Simulation summary

NaLiZnGeSe4 (I-4) was studied in r2SCAN+rVV10, where its formation energy from the elements equals -0.9 eV per atom. Li<sub>3</sub>Hf<sub>2</sub>Zr<sub>2</sub>Ni<sub>4</sub>In<sub>3</sub>Pb (Cm) (temperature: 300, bands: hse06, carriers: electrons, doping: 19) was studied in AMSET without the carriers' screening of phonons (r2SCAN's bands fitted to HSE06's, with spin-orbit coupling), where its electron mobility at 300 K (AMSET) equals 145 cm² V⁻¹ s⁻¹, its electron mobility μ<sub>e</sub> at 300 K along the second-highest-mobility axis (AMSET) equals 164 cm² V⁻¹ s⁻¹, its relative contribution of polar optical phonons to electron scattering in the pure crystal at 300 K equals 97 %, its inverse electron lifetime due to polar phonons in the impurity-free crystal at 300 K equals 17.7 per ps, its AMSET carrier mobility at an n-type doping level of 10¹⁹ cm⁻³ and T = 300 K equals 96 cm² V⁻¹ s⁻¹ and its electrical conductivity σ calculated with AMSET for 10¹⁹ cm⁻³ electron doping at 300 K equals 154 S/cm. Within DFT (r2SCAN), MgAgSn (F-43m) is found to have a ρ<sub>calc</sub> of 6.13 g/cm^3, a formation energy ΔE<sub>cp</sub> relative to the most competing phases of -8 meV/atom, a cohesive energy per atom of 2.77 eV per atom and an electronic DOS g(E<sub>F</sub>) of 0.34 per eV per atom. Within r2SCAN+rVV10, Li<sub>2</sub>CdSi (F-43m) is found to have a ρ<sub>calc</sub> of 4.05 g/cm^3, a formation energy ΔE<sub>cp</sub> relative to the most competing phases of 7 meV/atom and a cohesive energy per atom of 2.58 eV per atom.